[DFT (PBEsol)] Al5Ga2N7 [No. 12]: effective mass of electrons = 0.40 m0
[AK13] Mg5BeNiO8 [Immm]: effective mass of electrons = 1.40 m0